Computed values

The (11-20) surface of InBP2 (R3m) (3.7 Å film) was studied in DFT (PBEsol) (remark: doubtful: it includes the strain energy of another functional's geometry), where its surface energy σ equals 0.24 J/m^2.